harmonic transition-state theory on RPBE//rev-vdW-DF2 gives the reaction Zr(CH3)Cp2* → ZrCp2* + CH3* on Si-terminated ZrSi2(021) (axes c < a < b) a log10 of the forward rate constant in s⁻¹ (200 °C) of 8.2, a log10 of the forward rate constant in s⁻¹ (300 °C) of 9.0, a log10 of the forward rate constant in s⁻¹ (400 °C) of 9.6 and a log10 of the backward rate constant in s⁻¹ (300 °C, per site at unit coverages) of -2.1.
harmonic transition-state theory on optB88-vdW//rev-vdW-DF2 gives CH₃CH₂OH* → CH₂CH₂OH* + H* on Ru(0001) precovered with 1.3 dmpd nm⁻² (1.59 nm² cell, dmpd: 2,4-dimethylpentadienyl) (remark: the same calculation in rev-vdW-DF2 missed its lab check on clean surfaces' barriers) a log10 of the forward rate constant in s⁻¹ (200 °C) of 5.5, a log10 of the forward rate constant in s⁻¹ (300 °C) of 6.6, a log10 of the forward rate constant in s⁻¹ (400 °C) of 7.4 and a log10 of the backward rate constant in s⁻¹ (300 °C, per site at unit coverages) of 5.6.
harmonic transition-state theory on r2SCAN+rVV10//rev-vdW-DF2 predicts that SiH₃N(CH₃)₂* → SiH₂N(CH₃)₂* + H* on the Si-terminated tetragonal MoSi₂(112) surface with 1.8 C₆H₆/nm² preadsorbed (slab area 1.65 × 10⁻¹⁴ cm² per cell) (remark: the same calculation in rev-vdW-DF2 missed its lab check on clean surfaces' barriers; an adsorbed state may be short-lived; the barrier may be too high, as the path starts above the reactants' lowest state; may be too fast, as any rise to the separated fragments isn't counted) has a log10 of the forward rate constant in s⁻¹ (200 °C) of 6.4, a log10 of the forward rate constant in s⁻¹ (300 °C) of 7.7 and a log10 of the forward rate constant in s⁻¹ (400 °C) of 8.6.
harmonic transition-state theory on RPBE//rev-vdW-DF2 predicts that the reaction Ir(MeCp)(cod)* + O* → Ir(MeCp)* + cyclo[CH(O)CH2CH2CHCHCH2CH2CH]* on Ir(211) (cod: 1,5-cyclooctadiene) (remark: an adsorbate's ring lies on the surface, and has nearly left its metal; a much lower path may exist) has a log10 of the forward rate constant in s⁻¹ (200 °C, per site at unit coverages) of -13.5, a log10 of the forward rate constant in s⁻¹ (300 °C, per site at unit coverages) of -8.6 and a log10 of the forward rate constant in s⁻¹ (400 °C, per site at unit coverages) of -5.1.
harmonic transition-state theory on rev-vdW-DF2 predicts that the reaction (CH3)2NNH2* → N(CH3)2* + NH2* on Mo(110) precovered with 5.3 Br per nm² (1.12 nm² cell) (remark: this method missed its lab check on clean surfaces' barriers; the layer rearranges into a higher form than its reference, and a lower one may exist; may be too fast, as any rise to the separated fragments isn't counted) has a log10 of the forward rate constant in s⁻¹ (200 °C) of 9.1, a log10 of the forward rate constant in s⁻¹ (300 °C) of 9.9 and a log10 of the forward rate constant in s⁻¹ (400 °C) of 10.4.
harmonic transition-state theory on RPBE//rev-vdW-DF2 predicts that the reaction Hf(MeCp)2* → Hf(cyclo[C(CH2)CHCHCHCH])(MeCp)* + H* on Si-terminated HfSi(210) (axes b < c < a) (remark: the barrier may be too low, as DFT didn't follow the whole path) has a log10 of the forward rate constant in s⁻¹ (200 °C) of 6.6, a log10 of the forward rate constant in s⁻¹ (300 °C) of 7.7 and a log10 of the forward rate constant in s⁻¹ (400 °C) of 8.5.
harmonic transition-state theory on r2SCAN+rVV10//rev-vdW-DF2 predicts that H elimination from adsorbed Si₂H₆ to adsorbed SiH₃SiH₂ on Si-terminated CoSi₂(111) carrying 2.7 Cp/nm² (slab area 1.49 × 10⁻¹⁴ cm² per cell) (remark: the same calculation in rev-vdW-DF2 missed its lab check on clean surfaces' barriers; the barrier may be far too high, as the path may not begin at the reactant's lowest pose; the layer rearranges into a higher form than its reference, and a lower one may exist; the search may have missed a lower arrangement of the layer; DFT didn't follow the whole path) has a log10 of the forward rate constant in s⁻¹ (200 °C) of 0.6, a log10 of the forward rate constant in s⁻¹ (300 °C) of 2.6, a log10 of the forward rate constant in s⁻¹ (400 °C) of 4.0 and a log10 of the reaction probability per collision from the gas (300 °C, if the layer doesn't block it) of -9.7.
harmonic transition-state theory on rev-vdW-DF2 gives the reaction SiI2N(CH3)2* → SiIN(CH3)2* + I* on Si-terminated Mo5Si3(110) (remark: this method missed its lab check on barriers) a log10 of the forward rate constant in s⁻¹ (200 °C) of 11.7, a log10 of the forward rate constant in s⁻¹ (300 °C) of 11.9, a log10 of the forward rate constant in s⁻¹ (400 °C) of 12.0 and a log10 of the backward rate constant in s⁻¹ (300 °C, per site at unit coverages) of 1.7.